{"compound": "Rh/Ta(110), single adatom at a close-packed step", "method": "r2SCAN+rVV10", "remark": "the program warned about an electronic state; the slab's magnetism may be an artefact", "energy at the lower step edge relative to the terrace [eV]": -0.613}
{"compound": "the first intermediate in the aqueous oxidation of the Si-Sn bond of SiH2(OH)-SnH3 (a cluster model of SiGeSn) by HO2⁻", "system": "3 further explicit waters, etchant at 1 mol/L, multistep oxidation; at this point: adduct", "method": "ωB97M-V/SMD//B3LYP-D4", "WBI of the Si–Sn bond to the leaving group": 0.85, "charge of the central Si in Knizia's intrinsic atomic orbital scheme [e]": 0.87, "IAO charge q(Sn) of the leaving atom [e]": 0.35}
{"compound": "amorphous InGaZnO₄ cooled from the melt at 3 K/ps", "system": "Zn atom (bonded to 4 O at 1.88 to 2.11 Å), pristine, quenched model 3", "method": "LAK on r2SCAN geometries", "remark": "such values missed their lab check; a learned potential made the glass", "zinc-67 quadrupolar coupling C_Q [MHz]": 27.6}
{"compound": "Ca/Ta co-substituted wurtzite AlN with cation-site fractions of 8.33% Ca and 4.17% Ta", "system": "fully relaxed, single Al₄₂Ca₄Ta₂N₄₈ SQS, single domain", "method": "r2SCAN+rVV10", "remark": "this method missed its lab check", "piezo coefficient d33 [pm/V]": 8.1, "piezo coefficient d31 [pm/V]": -3.2, "piezo coefficient d15 [pm/V]": -3.2, "d33,f (clamped film, along c) [pm/V]": 5.59}
{"compound": "MeSH adsorbed on bare Mo(110)", "system": "0.89 intact molecules per nm²", "method": "vdW-DF2", "remark": "the same calculation in r2SCAN+rVV10 missed its lab check; at best metastable, as a reacted form is lower in r2SCAN+rVV10", "adsorption energy (negative if bound) [eV]": -0.98}
{"compound": "reaction Ni(Me-amd)* → Ni* + Me-amd* on Si-terminated NiSi2(111)", "system": "Me-amd: N,N'-dimethylacetamidinate", "method": "rev-vdW-DF2", "remark": "a much lower path may exist", "Ni-N separation at the saddle point for the dissociating bond [Å]": 2.53, "magnitude of the TS imaginary frequency with the slab atoms held fixed [cm-1]": 36, "net Bader charge of the adsorbate at the transition state [e]": -0.85, "ΔE_ZPE‡ for the forward reaction [eV]": -0.05}
{"compound": "adsorbed MoCl₂ + adsorbed H → adsorbed MoCl + adsorbed HCl on Si-terminated Mo₃Si(110)", "method": "RPBE//rev-vdW-DF2", "activation barrier with respect to the separately adsorbed reactants [eV]": 0.80}
{"compound": "amorphous In-Ga-Zn oxide (In:Ga:Zn = 2:1:1)", "system": "Ga atom (bonded to 4 O; to 5 O without the defect; 3.95 Å from the defect) at an O vacancy (charge +2; the missing O was bonded to 4 In; nearest metals In at 2.1 Å, In at 2.5 Å, In at 2.6 Å, In at 2.7 Å and Zn at 3.6 Å)", "method": "DFT (r2SCAN)", "remark": "such values missed their lab check; a learned potential made the glass", "NQCC C_Q for Ga-71 [MHz]": 22.0, "asymmetry parameter η of the electric field gradient tensor": 0.56}
{"compound": "gas-phase reaction Mo(EtCp)(CO)2(NO) + NH3 → Mo(NH2)(CO)2(NO) + EtCpH", "method": "transition-state theory on r2SCAN-D4//PBE0-D3(BJ)", "remark": "not checked against measurements; the saddle lies below the separated products; the barrier from the reactants' complex may be much higher", "log10 of the effective first-order rate constant in s⁻¹ for 100 Pa of coreactant at 200 °C": -14.1, "log10 of the effective first-order rate constant in s⁻¹ for 100 Pa of coreactant at 300 °C": -11.2, "log10 of the effective first-order rate constant in s⁻¹ for 100 Pa of coreactant at 400 °C": -9.2}
{"compound": "Si(100)-(2×1), with one Cl on each dimer atom", "system": "one impact of a neutral 50 eV Ar atom, incident along the normal, on a line that passes 1.91 Å from Si 1.2 Å below the top and 0.14 Å from Si 2.5 Å below the top, slab at 0 K, at the moment of the greatest force on the projectile", "method": "RPBE on r2SCAN geometries", "remark": "not checked against measurements; one trajectory, not a mean", "potential energy referenced to the undisturbed surface and a distant projectile [eV]": 25.09}
{"compound": "α-cristobalite SiO₂(101) with OSiMe3 and OH coverages of 2.4 and 2.4 nm⁻²", "system": "C atom (in a molecule with no bond to the surface; bonded to 3 H and C; 3.3 Å above the adsorbate-free surface's top heavy atom) of intact adsorbed acetylacetone (enol), adsorbed at a surface density of 0.61 × 10¹⁴ per cm²", "method": "PBEsol ΔSCF on r2SCAN+rVV10 geometries", "remark": "its lab check passed, but had no case like this; one of several forms of this termination; at best metastable, as a reacted form is lower", "BE(C 1s) relative to E_vac of the surface prior to adsorption (single-line experimental calibration) [eV]": 291.02}
{"compound": "F-transfer step from adsorbed AlHF to the Ru(0001) surface, AlHF* → AlH* + F*", "method": "rev-vdW-DF2", "remark": "this method missed its lab check", "activation barrier relative to the adsorbed reactant [eV]": 1.99}
{"compound": "a-InGaZnO (In:Ga:Zn = 2:1:2)", "system": "O atom (neighbours In at 2.08 Å (which has 5 O), Ga at 2.11 Å (5 O), In at 2.18 Å (5 O), In at 2.25 Å (6 O)), defect-free quenched configuration #3, spectral broadening 1 eV, measured ZnO peak used as the energy calibration standard", "method": "r2SCAN with a full core hole", "remark": "not checked against measurements; a learned potential made the glass", "oxygen K-edge photoabsorption cross section at peak 1 of 2 [Mb]": 0.88, "O K-edge absorption cross section at the 2nd of 2 peaks [Mb]": 0.95}
{"compound": "a-InGaZnO (In:Ga:Zn = 2:1:3)", "system": "O atom (bonded to 2 In and 2 Zn; 3.27 Å from the defect) at an O vacancy holding two H (charge +2; as one H on metal and a hydroxyl; the missing O was bonded to 1 In and 2 Zn; nearest metals Zn at 1.9 Å, In at 2.2 Å, Zn at 2.4 Å, In at 3.1 Å and Zn at 3.6 Å)", "method": "LAK on r2SCAN geometries", "remark": "such values missed their lab check; a learned potential made the glass", "¹⁷O quadrupolar coupling constant C_Q [MHz]": 2.13}
{"compound": "the gas-phase ligand exchange Pt(CH3)2(cod) + Si2H6 → PtH(CH3)(cod) + CH3SiH2SiH3", "system": "cod: 1,5-cyclooctadiene", "method": "r2SCAN-D4//ωB97X-D3(BJ)", "remark": "not checked against measurements; part of the path wasn't followed, so the barrier may be higher", "298 K enthalpy of the transition structure for elementary step 1 of 2 on the singlet PES relative to infinitely separated reactants [kJ mol⁻¹]": 54.0}
{"compound": "zinc-blende AlP", "system": "interstitial carbon", "method": "DD-RSH-CAM", "remark": "a lower state may be missing; this method missed its lab check on levels", "luminescence band width at 300 K for capture of an electron by the defect with charge +1 [eV]": 0.39}